Simulation summary

crystal; symmetry; system; method; calculated smallest direct gap [eV]
indium orthoniobate; Cmmm; -; HSE06; 3.671
Cd4SnS3Se2; Imm2; on the lattice of Pb4SnS3Se2; r2SCAN; 1.308